First-principles data

LiAg, slab cut parallel to the (10-10) plane, ca. 8 Å thick, outermost lithium exchanged for zinc by PBE → electronic DOS in a window of about ±0.2 eV centered on the Fermi energy 0.445 states/eV per atom
hexagonal Co3Ge2 (P-6m2), (11-20) surface plane, 5.9 Å thin film by PBE → electronic DOS in a window of about ±0.2 eV centered on the Fermi energy 1.085 states/eV per atom, DOS spin polarization near EF -49.24 %, maximum local spin moment 1.130 μ_B
NbZn3, (111) film, about 9 Å thick, with Cd for the outermost Zn by PBEsol → electronic DOS in a window of about ±0.2 eV centered on the Fermi energy 0.709 states/eV per atom
WSi2, slab cut parallel to the (0001) plane, ca. 9 Å thick, outermost silicon exchanged for copper by RPBE → electronic DOS in a window of about ±0.2 eV centered on the Fermi energy 0.719 states/eV per atom
trigonal SrInAl2Sb (P3m1), (11-20) surface plane, 9.0 Å thin film by PBE+D3 (remark: doubtful) → electronic DOS in a window of about ±0.2 eV centered on the Fermi energy 0.310 states/eV per atom
hexagonal Fe3Sn (P63/mmc), (0001) surface plane, 6.4 Å thin film by PBEsol (remark: doubtful) → electronic DOS in a window of about ±0.2 eV centered on the Fermi energy 0.624 states/eV per atom, DOS spin polarization near EF -17.08 %
GaSn (P63/mmc), (10-10) surface, 15.3 Å film by PBE → electronic DOS in a window of about ±0.2 eV centered on the Fermi energy 0.398 states/eV per atom
orthorhombic ordered W0.75Mo0.25Si2 (Immm), (010) surface plane, 7.9 Å thin film by vdW-DF-cx → electronic DOS in a window of about ±0.2 eV centered on the Fermi energy 0.616 states/eV per atom
trigonal In3NPAs (P3m1) by r2SCAN+rVV10 → electronic DOS in a window of about ±0.2 eV centered on the Fermi energy 0.101 states/eV per atom
tetragonal SrPdZnSi2 (I-4m2), (100) surface plane, 6.4 Å thin film by PBE → electronic DOS in a window of about ±0.2 eV centered on the Fermi energy 0.404 states/eV per atom
La3Y (P63/mmc) by PBE → electronic DOS in a window of about ±0.2 eV centered on the Fermi energy 1.838 states/eV per atom
face-centered cubic Rh, (111) surface plane, 10.9 Å thin film by PBEsol (remark: doubtful: the k-mesh, or the interpolation on it, may be too coarse) → electronic DOS in a window of about ±0.2 eV centered on the Fermi energy 1.522 states/eV per atom
hexagonal ordered Ta0.5Nb0.5C (P-6m2), (11-20) surface plane, 6.1 Å thin film by PBE → electronic DOS in a window of about ±0.2 eV centered on the Fermi energy 0.455 states/eV per atom
HfCoNiSi2 (I-4m2), (100) surface, 5.6 Å film by RPBE → electronic DOS in a window of about ±0.2 eV centered on the Fermi energy 0.982 states/eV per atom
orthorhombic HfTiN (Pmn21), (110) surface plane, 8.0 Å thin film by PBE → electronic DOS in a window of about ±0.2 eV centered on the Fermi energy 1.038 states/eV per atom
hexagonal Ce2NiSi3 (P-6m2) by r²SCAN (remark: doubtful) → electronic DOS in a window of about ±0.2 eV centered on the Fermi energy 0.863 states/eV per atom
monoclinic Sn4Ge3 (C2/m) by LDA (remark: doubtful) → electronic DOS in a window of about ±0.2 eV centered on the Fermi energy 0.466 states/eV per atom
NbMoAs4 (C2/m), (100) surface, 12.6 Å film by r2SCAN+rVV10 → electronic DOS in a window of about ±0.2 eV centered on the Fermi energy 0.424 states/eV per atom
NbAl3, (100) film, about 8 Å thick, with W for the outermost Al by LDA → electronic DOS in a window of about ±0.2 eV centered on the Fermi energy 0.755 states/eV per atom
PdTe2, slab cut parallel to the (10-10) plane, ca. 10 Å thick, outermost tellurium exchanged for selenium by PBE → electronic DOS in a window of about ±0.2 eV centered on the Fermi energy 0.315 states/eV per atom
cubic CrFeCoZn (F-43m), (110) surface plane, 4.1 Å thin film by PBEsol (remark: doubtful) → electronic DOS in a window of about ±0.2 eV centered on the Fermi energy 1.207 states/eV per atom
fcc Au, (111) surface plane, 7.1 Å thin film by WC → electronic DOS in a window of about ±0.2 eV centered on the Fermi energy 0.318 states/eV per atom
ε-TiO, (10-10) surface plane, 7.1 Å thin film by PBE → electronic DOS in a window of about ±0.2 eV centered on the Fermi energy 0.706 states/eV per atom
CuZnSSe (P3m1), (11-20) surface, 7.6 Å film by PBE+D4 → electronic DOS in a window of about ±0.2 eV centered on the Fermi energy 0.486 states/eV per atom
TiSi2, slab cut parallel to the (100) plane, ca. 7 Å thick, outermost titanium exchanged for hafnium by PBEsol → electronic DOS in a window of about ±0.2 eV centered on the Fermi energy 0.659 states/eV per atom
orthorhombic PtSn4 (Ccce), (001) surface plane, 9.6 Å thin film by PBEsol → electronic DOS in a window of about ±0.2 eV centered on the Fermi energy 0.567 states/eV per atom
FeNiB2 (P21/m), (010) surface, 10.6 Å film by r²SCAN (remark: doubtful) → electronic DOS in a window of about ±0.2 eV centered on the Fermi energy 0.376 states/eV per atom
ScAg, (110) film, about 10 Å thick by r2SCAN+rVV10 → electronic DOS in a window of about ±0.2 eV centered on the Fermi energy 0.954 states/eV per atom
tetragonal Pd4Se (P-421c), (001) surface plane, 8.5 Å thin film by PBEsol → electronic DOS in a window of about ±0.2 eV centered on the Fermi energy 0.719 states/eV per atom
rock-salt ZrN (Fm-3m), (110) surface, 8.0 Å film by PBE → electronic DOS in a window of about ±0.2 eV centered on the Fermi energy 0.527 states/eV per atom
monoclinic PdTaNbS6 (Cm), free-standing 2D crystal, 2-layer-thick film by LDA → electronic DOS in a window of about ±0.2 eV centered on the Fermi energy 0.154 states/eV per atom
orthorhombic PtNiSi2 (Pmn21), (100) surface plane, 3.5 Å thin film by r²SCAN → electronic DOS in a window of about ±0.2 eV centered on the Fermi energy 0.571 states/eV per atom